Crystal & Space group & Case & Theory & Remark & A$_{iso}$(⁶⁹Ga) [MHz] & Axial hyperfine coupling constant b of ⁶⁹Ga (with A∥ = a + 2b) [MHz] \\
\hline
β-Ga2O3 & C2/m & Ca on Ga's site next to interstitial Li, charge +1, spin 1/2, on the Ga site with 6 O at a mean 2.00 Å, about C1 symmetry, nucleus: Ga with 6 O at 1.94 to 2.07 Å, 2.07 Å from the atom with the most spin & PBEsol on HSE06 geometries & the isotropic part lacks core polarization & -37.8 & -0.29 \\
wurtzite GaN & P63mc & Mo on Ga's site, charge +2, spin 1/2, about Cs symmetry, nucleus: Ga with 4 N at 1.92 to 2.03 Å, 3.27 Å from the atom with the most spin & HSE06 hybrid DFT & the isotropic part lacks core polarization & 3.90 & -0.63 \\